[GGA-PBEsol] Al3P2N (space group Cmc2_1, No. 36): average volume per atom = 16.3 Å3/atom
[GGA-PBEsol] rhombohedral V2O3, fixed Cr2O3 cell: mean nearest-neighbour (NN) spacing = 1.934 Å, average of the 6 shortest interatomic distances from the V site = 1.975 Å